Calculated properties

monoclinic Li6FeCrC2O14P2 [Pm] by r2SCAN+U => formation enthalpy -2.22 eV/atom
rhombohedral NiCu3O6 [R3] by HSE06 => calculated Eg^dir 1.06 eV, theoretical density 6.20 g/cm3
orthorhombic lithium metaborate [Pna21] by r2SCAN => formation enthalpy -2.56 eV/atom; vs experimental value: LiBO2 (P21/c): formation enthalpy -246 kcal/mol (polycrystal, 298 K, solution calorimetry)
orthorhombic lithium tetrahydroborate [Pnma] by r2SCANh => reaction energy for H2 evolution 0.65 eV per molecule, mass of H2 liberated in step 1 per unit mass of starting material 10.03 %
orthorhombic tantalum(V) nitride(100) surface [Cmcm] by r2SCAN => surface energy γ 1.44 J/m²
rhombohedral FeCdBiSrO6 [R3] by r2SCAN+U => net spin moment 0.00 μB per atom
triclinic Bi2AlNd [P-1] by r2SCAN+rVV10 => formation enthalpy -0.55 eV/atom
orthorhombic Ta2MgO4 [Pnnm] by r2SCAN => formation enthalpy -2.72 eV/atom
tetragonal Mo2Si(332) surface [I4/mcm] by r2SCAN => surface energy γ 2.55 J/m²
orthorhombic Ni3V5Hf2 [Pmma] by r2SCAN => V/N 14.1 Å3/atom
monoclinic MoScSbO6 [Pc] by r2SCAN+rVV10 => theoretical density 5.74 g/cm3, energy above the lowest-energy combination of other phases 52 meV/atom, atomisation energy per atom 5.76 eV/atom
orthorhombic ZnCoPF [Cmc21] by r2SCAN+rVV10 => theoretical density 5.98 g/cm3, energy above the lowest-energy combination of other phases 128 meV/atom, atomisation energy per atom 3.90 eV/atom, DOS at EF 0.24 per eV per atom
tetragonal Ta4N [P-421m] by r2SCAN => net spin moment 0.00 μB per atom
rhombohedral germanium monotelluride [R3m] by vdW-DF-cx => theoretical density 5.81 g/cm3, energy above the lowest-energy combination of other phases 76 meV/atom, DOS at EF 0.14 per eV per atom; vs experimental value: GeTe (rhombohedral, low-temperature, R3m): density 6.2 g/cm³ (experimental density)
monoclinic Mo4C [P21/c] by r2SCAN => formation enthalpy -0.03 eV/atom
AgInS2 [P3m1] by HSE06 => calculated energy band gap 1.69 eV; vs experimental value: AgInS2 (chalcopyrite, I-42d): band gap 1.87 eV (300 K)
TiIr2O7 [Cmmm] by r2SCAN+rVV10 => theoretical density 7.26 g/cm3, energy above the lowest-energy combination of other phases 260 meV/atom, atomisation energy per atom 5.36 eV/atom
triclinic GeV3OS4 [P-1] by r2SCAN+rVV10 => formation enthalpy -1.25 eV/atom
NiCoSnO5 [Cc] by r2SCAN+U+rVV10 => theoretical density 6.18 g/cm3, energy above the lowest-energy combination of other phases 151 meV/atom
orthorhombic Sn2Sr3S7 [Pbam] by r2SCAN+rVV10 => theoretical density 4.13 g/cm3, energy above the lowest-energy combination of other phases 15 meV/atom, atomisation energy per atom 4.37 eV/atom; vs experimental value: Sn2Sr3S7 (orthorhombic): density 4.31 g/cm³ (calculated from X-ray cell)
triclinic TiGeMoS4 [P1] by r2SCAN+rVV10 => net spin moment 0.00 μB per atom
K4LiBi11Fe12O38 [F-43m] by HSE06 => calculated energy band gap 2.33 eV
tetragonal TiCaC [P4/nmm] by r2SCAN => theoretical density 2.76 g/cm3, energy above the lowest-energy combination of other phases 432 meV/atom, atomisation energy per atom 5.02 eV/atom, DOS at EF 0.45 per eV per atom
monoclinic Nb2FeO7 [C2/c] by r2SCAN+U+rVV10 => formation enthalpy -2.43 eV/atom
orthorhombic yttrium metaborate [Ibam] by r2SCAN => formation enthalpy -2.97 eV/atom
monoclinic W2NiO7 [C2/m] by r2SCAN+U+rVV10 => theoretical density 6.03 g/cm3, energy above the lowest-energy combination of other phases 284 meV/atom
orthorhombic Rh2BiO6(103) surface [Pnnm] by r2SCAN => surface energy γ 1.25 J/m²
monoclinic Ni3FeAs8(120) surface [P2/m] by r2SCAN => surface energy γ 0.77 J/m²
Y4Zr4O5N4I6 [P-4m2] by diffusion Monte Carlo on cohesion (with LDA's fixed nodes) => cohesive energy E_coh from diffusion quantum Monte Carlo 6.14 eV/atom
Zn4PF5 [P21] by r2SCAN+rVV10 => theoretical density 4.68 g/cm3, energy above the lowest-energy combination of other phases 27 meV/atom, atomisation energy per atom 3.47 eV/atom
ScVN2 [Fd-3m] by r2SCAN => formation enthalpy -1.72 eV/atom
KClO3 [P3m1] by DD-RSH-CAM => calculated DD-RSH-CAM Eg(min. direct) − Eg(fundamental) 0.02 eV